monoclinic HfO2 [P21/c], C on O's site next to Sn on Hf's site
functional: r²SCAN
remark: the host may rearrange around C_O–Sn_Hf(+6); C_O–Sn_Hf(+6) may not be converged; the host may rearrange around C_O(+6); C_O(+6) may not be converged
pair binding energy for C(O)^•••••• + Sn(Hf)^× -> (C(O)-Sn(Hf))^•••••• (> 0 is attractive): -0.54 eV